Simulation summary

hydroxylated (101) face of α-cristobalite SiO2 with 4.9 OH nm⁻² present as single silanols, band of the O-H stretch of weakly hydrogen-bonded OH bonded to Si (the higher in wavenumber of 2 such; one mode per cell) at the reacting site before the step Hf-O-H* + AlMe3 → Hf-O-AlMe2* + CH4 (earlier: HfCl4 binds at O-H and loses Cl as HCl, then H2O replaces the grafted group's Cl with OH, releasing HCl (three times)), 1.6 nm² cell by DFT (PBEsol) (remark: not checked against measurements) => infrared intensity (per cell, field normal to the surface) 2.0 km/mol